At the LDA+U level, Mo substituting for Ta in Li2TaNbO6 [R3] (on 1 of 4 sublattice sites) (remark: doubtful) shows a net spin moment of the cell of 0.335 μB and a largest spin moment on one atom of 0.194 μB.

At the DFT-LDA level, a neutral Si vacancy in ZrSiC2 [R3m] (simulation box of 28 atoms) (remark: doubtful: the moment doesn't fit the electron count, so bands are partly filled on this k-mesh) shows a net spin moment of the cell of 1.142 μB and a largest spin moment on one atom of 0.233 μB.

At the GGA-PBE level, C substituting for N (site 1 of 2) in β-silicon nitride [P6_3/m] (on 1 of 16 sublattice sites) shows a net spin moment of the cell of 1 μB and a largest spin moment on one atom of 0.352 μB.

At the revPBE+D3 level, N substituting for O in SnO (tin monoxide) [Pmn2_1] (on 1 of 16 sublattice sites) (remark: doubtful) shows a net spin moment of the cell of 0.232 μB and a largest spin moment on one atom of 0.055 μB.

According to GGA-PBEsol, a neutral N vacancy (next to 1 Ge and 2 Si) in GeSi5N8 [I-4] (28-atom cell) has a net spin moment of the cell of 1 μB and a largest spin moment on one atom of 0.069 μB.

At the GGA-PBE level, Cd substituting for Ga in Sc2InGaO6 [R3] (on 1 of 4 sublattice sites) shows a net spin moment of the cell of 1 μB and a largest spin moment on one atom of 0.118 μB.

According to r2SCAN meta-GGA, S substituting for F (site 4 of 4) in GaAl2F9 [Cmmm] (on 1 of 18 sublattice sites) has a net spin moment of the cell of 1 μB and a largest spin moment on one atom of 0.564 μB.

At the PW91 level, C substituting for N (next to 1 Al and 5 Sc) in Sc6InAlN8 [Pmmm] (dopant: C, 12.5%) (remark: doubtful) shows a net spin moment of the cell of 0.098 μB and a largest spin moment on one atom of 0.038 μB.

According to PBE+D3(BJ), C substituting for N (site 2 of 2) in β-germanium nitride (on 1 of 16 sublattice sites) has a net spin moment of the cell of 0.999 μB and a largest spin moment on one atom of 0.381 μB.

At the GGA-PBE level, Zr substituting for vanadium in t-lanthanum vanadate (on 1 of 6 sublattice sites) (remark: doubtful) shows a net spin moment of the cell of 0.986 μB.

At the DFT-LDA level, Pb substituting for Ga (site 2 of 2) in ordered Ga0.6Al0.4N [I-4m2] (on 1 of 15 sublattice sites) (remark: doubtful: the moment doesn't fit the electron count, so bands are partly filled on this k-mesh) shows a net spin moment of the cell of 0.787 μB and a largest spin moment on one atom of 0.237 μB.

At the TPSS level, Pb substituting for In in ordered In0.5Al1.5O3 [R3] (on 1 of 4 sublattice sites) shows a net spin moment of the cell of 1 μB and a largest spin moment on one atom of 0.243 μB.

According to DFT-LDA, N substituting for O (site 2 of 3) in theta-alumina (dopant: N, 5.56%) has a net spin moment of the cell of 1 μB and a largest spin moment on one atom of 0.278 μB.

At the rSCAN level, neutral H in an interstitial position in MgPb3I8 [P2/m] (simulation box of 24 atoms) shows a net spin moment of the cell of 1 μB and a largest spin moment on one atom of 0.282 μB.

According to GGA-PBEsol, Ga substituting for Sn (site 2 of 2) in NaBiSn2O6 [R3] (1 in 6) has a net spin moment of the cell of 0.907 μB and a largest spin moment on one atom of 0.160 μB.

At the DFT-LDA level, Cd substituting for Ga in ScGaAl2N4 [Pm] (on 1 of 4 sublattice sites) shows a net spin moment of the cell of 1 μB and a largest spin moment on one atom of 0.182 μB.